DFT results

## Mn6NiBi2 in P-62m, -2% biaxial strain in the (10-10) plane
optB88-vdW results
electronic density of states near the Fermi level (within about 0.2 eV): 0.518 states/eV per atom
maximum site-projected spin moment: 3.848 μ_B

## Sn2ZrTe6 in P-3m1
r²SCAN+D3(BJ) results
ρ: 6.279 g/cm³
mean nearest-neighbour distance: 2.933 Å
lattice parameter a: 4.072 Å
Te-site bond length averaged over the 3 nearest neighbours: 2.934 Å

## Y5Ge3 in P63/mcm, at 1.5 GPa
r2SCAN results
mean atomic volume: 24.7 Å^3/atom

## CsSiH in P21/m
r2SCAN results
remark: without LO-TO splitting
highest optical phonon frequency at Γ: 1908 cm^-1

## Ag4Mg6Ba in P-6m2, +2.25% shear deformation between [11-20] and [0001]
mBEEF results
electronic density of states near the Fermi level (within about 0.4 eV): 0.519 states/eV per atom

## Al3N2As in Cmc21, (001) plane strained biaxially by +2.25%
PBEsol results
directionally averaged hole effective mass (harmonic mean): 0.980 m_0
strain-induced change in total energy: 12.07 meV per atom
average in-plane stress (σ_xx + σ_yy)/2 (tensile > 0): 6.198 GPa

## VTi4Ge3 in I4/mcm, -1.2% [110] uniaxial strain
PET-OMAD-S (machine-learned potential) results
mean atomic volume: 14.9 Å^3/atom

## Ti3VB4 in Cm, +1.5% uniaxial strain along [100], other dimensions held
TM results
electronic density of states near the Fermi level (within about 0.2 eV): 0.480 states/eV per atom